Calculated properties

We ran GGA-PBEsol on NbNi4 in I4/m and found that its electrical resistivity at 300 K is 42.3 micro-ohm cm.

When Al₃Cu₂NiY₃ in P6̄2m, No. 189 is calculated with r2SCAN meta-GGA, the electrical resistivity at 300 K is 35.1 micro-ohm cm.

We ran GGA-PBEsol on LiPdGa2 in Fm-3m (remark: doubtful: two programs disagree under PBEsol) and found that its electrical resistivity at 300 K is 10.0 micro-ohm cm.

We ran GGA-PBEsol on Zn₂CuMo in P4/mmm, No. 123 (remark: doubtful: the k-mesh, or the interpolation on it, may be too coarse) and found that its electrical resistivity at 300 K is 8.1 micro-ohm cm.

When Sc2GaAl3 in Pmm2 is calculated with GGA-PBEsol, the electrical resistivity at 300 K is 16.9 micro-ohm cm.

When AlGa₂MgCa in I4̄m2, No. 119 is calculated with r2SCAN meta-GGA, the electrical resistivity at 300 K is 11.5 micro-ohm cm.

We ran GGA-PBEsol on TiAg2Al3 in Pm and found that its electrical resistivity at 300 K is 16.6 micro-ohm cm.

We ran r2SCAN meta-GGA on 312 MAX phase Ti₃C₂Sn and found that its electrical resistivity at 300 K is 15.6 micro-ohm cm.